First-principles data

| compound | case | functional | remark | result |
|---|---|---|---|---|
| dissociation of adsorbed CH2CHCHCH2 into adsorbed CH2CHCHCH and H on the N/Ti-terminated TiN(100) surface | - | r2SCAN+rVV10//rev-vdW-DF2 | the same calculation in rev-vdW-DF2 missed its lab check | activation energy (E_a) relative to the adsorbed reactant state 2.24 eV; apparent activation energy relative to the gas-phase reactant 0.69 eV |
| MoCl(a) → Mo(a) + Cl(a) dissociation step on the Si-terminated (112) facet of tetragonal MoSi2 | - | RPBE//rev-vdW-DF2 | - | activation energy (E_a) relative to the adsorbed reactant state 1.15 eV |
| the reaction W(OH)F4* → WF4* + OH* on W(110) | - | RPBE//rev-vdW-DF2 | - | activation energy (E_a) relative to the adsorbed reactant state 0.21 eV |
| H transfer from adsorbed Si3H8 to the Ni/Si-terminated NiSi(010) surface (unit cell with b < a < c) to give SiH3SiHSiH3* and H* | - | RPBE//rev-vdW-DF2 | an adsorbate has partly split; further bonds break past the saddle | activation energy (E_a) relative to the adsorbed reactant state 0.16 eV |
| reaction Ir(MeCp)(cod)* → Ir(cod)* + (MeCp)* on Ir(111) precovered with 0.6 (MeCp) per nm² | 1.61 nm² cell, cod: 1,5-cyclooctadiene | rev-vdW-DF2 | this method missed its lab check on clean surfaces' barriers; the saddle is mainly another motion than the bond's breaking | activation energy (E_a) relative to the adsorbed reactant state 1.11 eV |
| MoCl2* → MoCl* + Cl* on Mo(110) precovered with 7.1 Cl/nm² | slab area 1.12 × 10⁻¹⁴ cm² per cell | optB88-vdW//rev-vdW-DF2 | the same calculation in rev-vdW-DF2 missed its lab check on clean surfaces' barriers; the layer rearranges into a higher form than its reference, and a lower one may exist; the saddle has no imaginary mode on a rigid slab | activation energy (E_a) relative to the adsorbed reactant state 0.60 eV; reverse activation barrier from the separately adsorbed products 0.52 eV |
| H atom transfer from adsorbed C2H2 to the Si-terminated TaSi2(10-12) surface, leaving CHC* | - | optB88-vdW//rev-vdW-DF2 | the same calculation in rev-vdW-DF2 missed its lab check | activation energy (E_a) relative to the adsorbed reactant state 0.99 eV; apparent activation energy relative to the gas-phase reactant -1.58 eV |
| H-transfer step from adsorbed CH3C(C)CHC(CH3)CHO to the Ru(0001) surface, CH3C(C)CHC(CH3)CHO* → CH3C(C)CHC(CH3)CO* + H* | - | r2SCAN+rVV10//rev-vdW-DF2 | the same calculation in rev-vdW-DF2 missed its lab check | activation energy (E_a) relative to the adsorbed reactant state 0.10 eV |
| cleavage of the Al–CH3CH(CH2)CH3 bond in Al(CH3CH(CH2)CH3)(acac)* to form Al(acac)* and CH3CH(CH2)CH3* on Al/Rh-terminated RhAl(110) | acac: acetylacetonate | r2SCAN+rVV10//rev-vdW-DF2 | the same calculation in rev-vdW-DF2 missed its lab check | activation energy (E_a) relative to the adsorbed reactant state 0.97 eV |
| NO(a) → N(a) + O(a) dissociation step on the Rh(211) facet | - | RPBE//rev-vdW-DF2 | - | activation energy (E_a) relative to the adsorbed reactant state 1.02 eV |
| elementary step SiCl2CH3* → CH3* + SiCl2* on CoSi(100) with mixed Co/Si termination | - | optB88-vdW//rev-vdW-DF2 | the same calculation in rev-vdW-DF2 missed its lab check | activation energy (E_a) relative to the adsorbed reactant state 1.08 eV |
| the reaction CCCHCHCHCHCHO* → CCCHCHCHCHCO* + H* on Cu(111) | - | optB88-vdW//rev-vdW-DF2 | the same calculation in rev-vdW-DF2 missed its lab check | activation energy (E_a) relative to the adsorbed reactant state 1.37 eV |
| the reaction AlH2* → AlH* + H* on Al-terminated θ-CuAl2(001) | - | optB88-vdW//rev-vdW-DF2 | the same calculation in rev-vdW-DF2 missed its lab check; the saddle is mainly another motion than the bond's breaking | activation energy (E_a) relative to the adsorbed reactant state 0.50 eV |
| CH3CCH2(ads) → CH2CCH2(ads) + H(ads) on Ni-terminated δ-Ni2Si(100) (axes b < a < c) | - | rev-vdW-DF2 | this method missed its lab check | activation energy (E_a) relative to the adsorbed reactant state 0.87 eV |
| PtF3* ⟶ PtF2* + F* at the Si-terminated (011) facet of PtSi (lattice constants b < a < c) | - | RPBE//rev-vdW-DF2 | the top lies below the separated reactants or products | activation energy (E_a) relative to the adsorbed reactant state -0.02 eV |
| surface step [Al(C2H5)(acac)]_ads → [Al(C2H5)]_ads + [acac]_ads on the Al/Ir-terminated (110) facet of IrAl | acac: acetylacetonate | optB88-vdW//rev-vdW-DF2 | the same calculation in rev-vdW-DF2 missed its lab check; the saddle has no imaginary mode on a rigid slab; the surface itself rearranges; a much lower path may exist | activation energy (E_a) relative to the adsorbed reactant state 1.28 eV |